Simulation summary

| Compound | Symmetry | Functional | Result |
|---|---|---|---|
| Rh7In | Fm-3m | DFT-r2SCAN | imaginary dielectric function ε_2 (interband only) at 3 eV 14; imaginary dielectric function ε_2 (interband only) at 5 eV 4.7 |
| Na8TiAs4 | Fd-3m, No. 227 | DFT-r2SCAN | electron effective mass for density of states calculations 13 mₑ; electron effective density of states (Nc) at 300 K 1.2e+21 per cm³; energy separation between the two lowest conduction bands 0.00 eV; m_h 1.4 mₑ; hole DOS mass m_dh 2.7 mₑ; effective DOS N_v (T = 300 K) 1.1e+20 per cm³ |